DFT results

According to rev-vdW-DF2, LiTlCl4 (lithium thallium chloride) (C2/m, no. 12) has an electron effective mass m* of 0.48 mₑ.
At the MVS level, CaTlSeBr (R3m) shows an electron effective mass m* of 1.01 mₑ.
At the HSE level, KRbCu2C4 (potassium rubidium copper carbide) (P4/mmm, no. 123) (2 + 2 superlattice) (remark: doubtful) shows an electron effective mass m* of 0.67 mₑ.
At the SCAN level, Rb2SrCaP2 (rubidium strontium calcium phosphide) (P-4m2, no. 115) shows an electron effective mass m* of 0.29 mₑ.
At the r²SCAN level, CsRbC2N2 (Pm, no. 6) (1 + 1 superlattice) shows an electron effective mass m* of 0.73 mₑ.
According to r²SCAN, Ga2AsP (Pca21, no. 29) (2 + 2 superlattice) has an electron effective mass m* of 0.17 mₑ.
At the r²SCAN level, Cd2SiGeN4 (P2221, no. 17) (2 + 2 superlattice) shows an electron effective mass m* of 0.22 mₑ.
According to vdW-DF, Na2SrCaSb2 (P-4m2) (1 + 1 superlattice) has an electron effective mass m* of 0.20 mₑ.
At the WC level, BaMgPH (P3m1, no. 156) shows an electron effective mass m* of 0.37 mₑ.
According to LDA, CaMg2Se3 (calcium magnesium selenide) (P-3m1, no. 164) has an electron effective mass m* of 0.36 mₑ.
According to GGA-PBEsol, Sc2VPO8 (I-4m2, no. 119) (1 + 1 superlattice) has an electron effective mass m* of 1.55 mₑ.
According to TPSS, Li2Lu2Pd2SiGe (R3m, no. 160) (2 + 2 superlattice) has an electron effective mass m* of 0.35 mₑ.
At the TASK level, Mg2SeS (Pca21) (2 + 2 superlattice) shows an electron effective mass m* of 0.29 mₑ.
According to r²SCAN, CdZn5Se6 (cadmium zinc selenide) (R3, no. 146) has an electron effective mass m* of 0.12 mₑ.
According to r²SCAN, Rb2AgAuC4 (rubidium silver gold carbide) (P-4m2, no. 115) (2 + 2 superlattice) has an electron effective mass m* of 0.36 mₑ.
According to GGA-PBEsol, LiTaO2 (P63/mmc) (remark: doubtful) has an electron effective mass m* of 1.41 mₑ.
At the LDA level, Ga2TeS (P63mc, no. 186) shows an electron effective mass m* of 0.20 mₑ.
According to LDA, Zn2SeS (P-4m2) (2 + 2 superlattice) has an electron effective mass m* of 0.11 mₑ.
At the vdW-DF-C09 level, SrCu2O2 (I41/amd) (remark: doubtful: the result may owe much to the strain of another method's geometry) shows an electron effective mass m* of 1.21 mₑ.
According to SCAN, Mg2SnGeO6 (C2/m) (1 + 1 superlattice) has an electron effective mass m* of 0.28 mₑ.
At the WC level, CaMgGeSiN4 (I-4, no. 82) (1 + 1 superlattice) shows an electron effective mass m* of 0.30 mₑ.
According to GGA-PBEsol, Pb3SnSeSTe2 (Cm, no. 8) (1 + 1 superlattice) (remark: doubtful: the gap is so narrow that the bands may be inverted) has an electron effective mass m* of 0.13 mₑ.
According to r²SCAN, InBr (indium(I) bromide) (Fm-3m, no. 225) has an electron effective mass m* of 0.25 mₑ.
According to TASK, NaCaSb (F-43m) has an electron effective mass m* of 0.58 mₑ.
According to r²SCAN, the Ba-Ga-Bi compound BaGaBi (P3m1, no. 156) has an electron effective mass m* of 0.28 mₑ.
According to GGA-PBEsol, HfZrO4 (HZO) (P21, no. 4) (4 + 4 superlattice) (remark: doubtful) has an electron effective mass m* of 1.29 mₑ.
According to r²SCAN, BaCaSTe (P21/m, no. 11) (remark: doubtful) has an electron effective mass m* of 0.41 mₑ.
According to GGA-PBEsol, Pb2Mg2Sn2Te3Se3 (Pc, no. 7) (2 + 2 superlattice) (remark: doubtful: the gap is so narrow that the bands may be inverted) has an electron effective mass m* of 0.25 mₑ.
According to SCAN+rVV10, Cs2Zn2AsP (P-6m2, no. 187) (1 + 1 superlattice) has an electron effective mass m* of 0.36 mₑ.
According to r²SCAN, MgAs2 (magnesium arsenide) (I4122, no. 98) has an electron effective mass m* of 0.16 mₑ.
According to GGA-PBEsol, MgAl2Se2S2 (C2, no. 5) (1 + 1 superlattice) has an electron effective mass m* of 0.49 mₑ.
At the r²SCAN level, Sr2Y2O4IBr (P4mm) (1 + 1 superlattice) shows an electron effective mass m* of 0.51 mₑ.